* CH$_{3}$CNCH$_{2}$ adsorbed on θ-CuAl$_{2}$(101) (Al/Cu-terminated): rev-vdW-DF2 C-C bond length within the adsorbate 1.50 Å